DFT results

Ta(CH3)3(NH2)Cl2* on the N-terminated ε-TaN(10-11) surface by rev-vdW-DF2 (remark: a bond is so stretched that an adsorbate may be little more than its pieces; a pose with a barely broken bond is lower; some starts fell apart, so it may be short-lived) → smallest bond length between N of the adsorbate and Ta of the surface 2.17 Å, longest Ta-C bond length in the adsorbate 2.55 Å, C–H bond distance in the adsorbate 1.16 Å, Ta–H bond distance in the adsorbate 2.25 Å, longest Ta-Cl bond length in the adsorbate 2.65 Å, Ta–N bond distance in the adsorbate 2.14 Å